Within r²SCAN, the V_Cu–H_i complex in cuprite Cu2O (ground-state configuration in each charge state) (remark: not checked against measurements) is found to have a lowest eigenvalue of the elastic dipole tensor in charge state 0 (positive for lattice expansion) of -13.7 eV, a median of the three elastic dipole tensor eigenvalues for the defect with charge 0 (positive when the crystal tends to expand) of -12.2 eV and a largest principal value of the elastic dipole tensor in charge state 0 (positive for lattice expansion) of -12.2 eV.
Within HSE, a Ru_In center in c-In2O3 (ground-state configuration in each charge state) (remark: the supercell may bias an open shell's anisotropy; not checked against measurements) is found to have a lowest principal value of the elastic dipole tensor for q = +1, EF = E_VBM (positive = expansive) of -7.9 eV, a middle of the three eigenvalues of the elastic dipole P, charge state q = +1, Fermi level pinned at the VBM, P > 0 for expansion of -6.0 eV and a largest elastic dipole eigenvalue at charge +1, Fermi energy at the valence-band maximum (positive if the lattice expands) of -5.4 eV.
The O_N–H_i complex in cubic BN (ground-state configuration in each charge state) was studied in HSE (remark: the pair may not be bound; not checked against measurements), where its lowest principal value of the elastic dipole tensor for q = +2, EF = E_VBM (positive = expansive) equals 5.1 eV, its middle of the three eigenvalues of the elastic dipole P, charge state q = +2, Fermi level pinned at the VBM, P > 0 for expansion equals 7.8 eV and its largest elastic dipole eigenvalue at charge +2, Fermi energy at the valence-band maximum (positive if the lattice expands) equals 25.0 eV.
The As_N–V_Ga complex in hexagonal GaN (ground-state configuration in each charge state) was studied in HSE (remark: not checked against measurements), where its lowest principal value of the elastic dipole tensor for q = -3, EF = E_VBM (positive = expansive) equals 12.3 eV, its middle of the three eigenvalues of the elastic dipole P, charge state q = -3, Fermi level pinned at the VBM, P > 0 for expansion equals 16.2 eV and its largest elastic dipole eigenvalue at charge -3, Fermi energy at the valence-band maximum (positive if the lattice expands) equals 23.6 eV.
Within DD-r2SCAN, the B_Mg–V_O complex in periclase (MgO) (ground-state configuration in each charge state) (remark: not checked against measurements) is found to have a lowest principal value of the elastic dipole tensor for q = +3, EF = E_VBM (positive = expansive) of 5.6 eV, a middle of the three eigenvalues of the elastic dipole P, charge state q = +3, Fermi level pinned at the VBM, P > 0 for expansion of 10.6 eV and a largest elastic dipole eigenvalue at charge +3, Fermi energy at the valence-band maximum (positive if the lattice expands) of 15.7 eV.
A P_Al center in alpha-Al2O3 [R-3c] (ground-state configuration in each charge state) was studied in DD-r2SCAN (remark: not checked against measurements), where its lowest principal value of the elastic dipole tensor for q = +2, EF = E_VBM (positive = expansive) equals -10.2 eV, its middle of the three eigenvalues of the elastic dipole P, charge state q = +2, Fermi level pinned at the VBM, P > 0 for expansion equals -10.2 eV and its largest elastic dipole eigenvalue at charge +2, Fermi energy at the valence-band maximum (positive if the lattice expands) equals 7.7 eV.
An O_i center in rutile SnO2 [P42/mnm] (ground-state configuration in each charge state) was studied in r²SCAN (remark: not checked against measurements), where its lowest principal value of the elastic dipole tensor for q = +2, EF = E_VBM (positive = expansive) equals 5.9 eV, its middle of the three eigenvalues of the elastic dipole P, charge state q = +2, Fermi level pinned at the VBM, P > 0 for expansion equals 10.1 eV and its largest elastic dipole eigenvalue at charge +2, Fermi energy at the valence-band maximum (positive if the lattice expands) equals 13.4 eV.
Within r²SCAN, interstitial H in hexagonal La2O3 [P-3m1] (in the lowest form on its migration path) (remark: a rival form or path lies close; not checked against measurements) is found to have a lowest principal value of the elastic dipole tensor for q = +1, EF = E_VBM (positive = expansive) of 1.7 eV, a middle of the three eigenvalues of the elastic dipole P, charge state q = +1, Fermi level pinned at the VBM, P > 0 for expansion of 4.5 eV and a largest elastic dipole eigenvalue at charge +1, Fermi energy at the valence-band maximum (positive if the lattice expands) of 7.7 eV.